Computed values

Calculations on the gas-phase reaction V(SiH3)Cl3 → VCl3 + SiH3 with a collision-limit estimate on CCSD(T)//PBE0-D3(BJ) (remark: not checked against measurements; the program warned about an electronic state) yield an upper-bound log10 k(p→∞) at 200 °C, with k in s⁻¹ of -0.5, an upper-bound log10 k(p→∞) at 300 °C, with k in s⁻¹ of 2.7 and an upper-bound log10 k(p→∞) at 400 °C, with k in s⁻¹ of 4.9. With a collision-limit estimate on r²SCAN-D4//PBE0-D3(BJ), we obtain for the gas-phase reaction GaCl2(iPr-amd) → GaCl2 + iPr-amd (iPr-amd: N,N'-diisopropylacetamidinato) (remark: not checked against measurements) an upper-bound log10 k(p→∞) at 200 °C, with k in s⁻¹ of -22.8, an upper-bound log10 k(p→∞) at 300 °C, with k in s⁻¹ of -15.2 and an upper-bound log10 k(p→∞) at 400 °C, with k in s⁻¹ of -9.8.